Computed values

V_S–N complex near the a-SiO2/1L-MoS2 interface, 1.5 Å into the monolayer MoS2 from interface 1; TASK (remark: one site in one model; the same calculation in HSE06 missed its lab check); ε(+1/0) − E_VBM (monolayer MoS2): 0.15 eV; ε(0/-1) − E_VBM (monolayer MoS2): 0.61 eV
Mo_Al near the interface of monolayer MoS2 capped with amorphous Al2O3, 2.3 Å into the amorphous Al2O3 from interface 1, at a site bonded to 4 O; TASK (remark: one site in one model; the glass itself may hold the carrier; includes a wider rearrangement of the stack; not converged with the cell's size; the same calculation in HSE06 missed its lab check); ε(+3/+2) − E_VBM (monolayer MoS2): 0.57 eV
interstitially incorporated H close to where an amorphous HfO2 film meets a single layer of MoS2, 0.5 Å into the amorphous HfO2 from interface 2, bonded to 1 O at charge +1, bonded to 1 Hf at charge -1; TASK (remark: one site in one model; one charge is only metastable; the same calculation in HSE06 missed its lab check); ε(+1/-1) − E_VBM (monolayer MoS2): 2.92 eV